Computed values

| Formula | Symmetry | Functional | Computed energy gap [eV] |
|---|---|---|---|
| Pt2Ru | Immm | DFT (PBEsol) | 0.00 |
| TiTaN | P31m | HSE06 hybrid DFT | 0.00 |